According to PBE+D3(BJ), Ag2AlInTe4 in C2 (remark: doubtful: it includes the strain energy of another functional's geometry) has a mixing energy relative to AgInTe2 and AgAlTe2 in the I-42d structure of 0.260 meV atom⁻¹.